Simulation summary

Crystal & Symmetry & System & Method & Result \\
\hline
TiCo4Al & F-43m & neutral aluminum vacancy (VAl), 24-atom cell & DFT (r2SCAN) & DOS within ~0.4 eV of EF 0.933 states/eV per atom; electron spin polarization in an energy window around EF -44.70 %; total spin magnetic moment of the cell 20.14 Bohr magnetons; largest local spin magnetic moment μ_spin 1.611 Bohr magnetons \\
ZrVCo2Si2 & Pmn21 & - & DFT (LDA) & DOS within ~0.4 eV of EF 0.831 states/eV per atom \\
SrFeO2 & P4/mmm & gallium dopant on an iron site (GaFe), 1 in 8 & DFT (r2SCAN) & DOS within ~0.4 eV of EF 0.298 states/eV per atom; electron spin polarization in an energy window around EF -65.88 %; total spin magnetic moment of the cell 23.71 Bohr magnetons; largest local spin magnetic moment μ_spin 3.360 Bohr magnetons \\
WMo2VS8 & Cm & - & PBE+D3(BJ) & DOS within ~0.4 eV of EF 0.243 states/eV per atom \\
HfZrN2 & P4/mmm & H substituting for N (next to 2 Hf and 4 Zr), 1 in 16 & DFT-PBEsol & DOS within ~0.4 eV of EF 0.309 states/eV per atom \\
fluorite-type ScH2 & Fm-3m & - & DFT (r2SCAN) & DOS within ~0.4 eV of EF 0.225 states/eV per atom \\
WMoN2 & Pmm2 & zirconium dopant on a tungsten site (ZrW), 1 in 8 & optB88-vdW & DOS within ~0.4 eV of EF 0.509 states/eV per atom \\
Co2Cu & P2/m & - & DFT-PBE & DOS within ~0.4 eV of EF 1.112 states/eV per atom; electron spin polarization in an energy window around EF -68.62 %; largest local spin magnetic moment μ_spin 1.645 Bohr magnetons \\